Computed values

We ran PET-OMAD-S (machine-learned potential) on ordered Mg₀.₅Cd₀.₂₅Zn₀.₂₅Te (I4̄) and found that its bulk modulus is 39 GPa.
When O₈Ti₃W (Immm) is calculated with vdW-DF2, the density of states within about 0.4 eV of the Fermi level is 0.548 states/eV per atom, the spin polarisation near the Fermi level is 17.71 % and the largest spin moment on one atom is 0.410 μB.
We ran DFT (r2SCAN) on Au5In (P-62m) and found that its formation energy is -0.10 eV/atom.
We ran DFT (LDA) on BiSiTe₃ (P3̄1m) and found that its electron effective mass is 0.18 m_e.
We ran DFT (PBEsol) on Br₅NiTl₂ (I4mm) (remark: doubtful: the gap is so narrow that the bands may be inverted) and found that its electron effective mass is 0.76 m_e.
When Al₄As₃GaN₂ (I4̄m2) is calculated with PET-OMAD-S (machine-learned potential), the lowest optical phonon at the zone centre (negative if imaginary) is 66.27 cm⁻¹.
When Ga₃Mg (Pm3̄m) is calculated with DFT (r2SCAN), the density of states within about 0.2 eV of the Fermi level is 0.324 states/eV per atom, the mean Fermi velocity is 13.29 10⁵ m/s, the shear modulus (Hill average) is 14.18 GPa, the Young's modulus (Hill average) is 39.43 GPa, the elastic constant C11 is 81.48 GPa and the elastic constant C12 is 49.33 GPa.
We ran DFT (PBEsol) on CuGeRh₂ (Fm3̄m) (remark: without LO-TO splitting) and found that its highest zone-center phonon is 233 cm-1.
When MgPd₃Sc₂ (P4/mmm) (+1.2% uniaxial deformation along [110]) is calculated with PET-OMat-S (machine-learned potential), the energy relative to the unstrained cell is 0.769 meV/atom and the uniaxial stress, positive in tension is 1.159 GPa.
When AgScZr2 (P4mm) is calculated with DFT (PBEsol), the elastic Debye temperature is 283.7 K.
We ran DFT (LDA) on CoPt4Ni (P4/mmm) (+2.25% uniaxial strain along [100]) and found that its density of states within about 0.2 eV of the Fermi level is 1.453 states/eV per atom, its spin polarisation near the Fermi level is -30.04 % and its largest spin moment on one atom is 1.856 μB.
When MoPdTi₂ (P4/mmm) is calculated with rev-vdW-DF2, the volume is 15.5 Å³/atom.
We ran DFT (r2SCAN) on BiHgRb₂ (Cmcm) and found that its calculated band gap is 0.00 eV.
When Zr3Sc3Ru2Pd4 (I4/mmm) is calculated with HISS, the calculated band gap is 0.00 eV.
When AlCuNi₂ (I4̄m2) is calculated with DFT (PBEsol), the lowest optical phonon at the zone centre (negative if imaginary) is 188.5 cm⁻¹, the resistivity from phonons at 300 K (in the basal plane) is 8.870 μΩ cm, the resistivity from phonons at 300 K (along c) is 4.897 μΩ cm, the electron-phonon coupling constant λ is 0.166 and the electrons' mean free path at 300 K is 13.46 nm.
We ran DFT (r2SCAN) on Br₄K₃Tl (Pm3̄m) and found that its hole mass (harmonic mean over directions) is 0.404 m_e, its shear modulus (Hill average) is 8.08 GPa, its Young's modulus (Hill average) is 20.94 GPa, its highest zone-centre vibration of the computed cell is 121.3 cm⁻¹, its energy of mixing from KBr and TlBr in the Fm-3m structure is -2.340 meV/atom and its Poisson's ratio (Hill average) is 0.295.
When ReB2 (R-3m) is calculated with DFT (PBEsol), the lowest optical phonon at the zone centre (negative if imaginary) is 89.40 cm⁻¹.
We ran DFT (PBEsol) on Bi₂Cs₂O₅ (P1) (uniaxially strained by -2.25% along [100], zero transverse strain) (remark: without LO-TO splitting) and found that its highest zone-center phonon is 574 cm-1.
We ran hybrid DFT (HSE06) on Ga₂GeS (R3̄m) (remark: without LO-TO splitting) and found that its highest zone-center phonon is 169 cm-1.
We ran WC on ordered Mg₀.₇₅Zn₀.₂₅Cl₂ (C2) (remark: doubtful: it includes the strain energy of another functional's geometry) and found that its energy of mixing from ZnCl2 and MgCl2 in the I-42d structure is 0.977 meV/atom.
When F₆Li₂Pb (P3̄1m) is calculated with optB86b-vdW, the calculated smallest direct gap is 3.274 eV.
We ran DFT (LDA) on Cd₃PbS₄ (Pm3̄m) (remark: doubtful: it includes the strain energy of another functional's geometry) and found that its energy of mixing from PbS and CdS in the Fm-3m structure is 54.48 meV/atom.
When C₂NbSi (R3m) is calculated with LAK (remark: doubtful: it includes the strain energy of another functional's geometry), the formation energy is 0.06 eV/atom.
We ran MS2 on LiRhSe₂ (P3̄m1) and found that its volume is 17.9 Å³/atom.